Computed values

- AgZnGaS3 in Cm: SevenNet-0 (machine-learned potential) lowest Γ-point phonon frequency excluding acoustic modes (imaginary reported as negative) 54.94 1/cm
- Nb-Cu-Al compound NbCuAl in I4mm, No. 107: PBEsol lowest Γ-point phonon frequency excluding acoustic modes (imaginary reported as negative) 167.2 1/cm
- Sr-Mg-Cu-Sn compound SrMg2Cu2Sn2 in R-3m, No. 166: PBEsol lowest Γ-point phonon frequency excluding acoustic modes (imaginary reported as negative) 32.27 1/cm
- Cs4HgP2 in R-3m: PBEsol lowest Γ-point phonon frequency excluding acoustic modes (imaginary reported as negative) 31.78 1/cm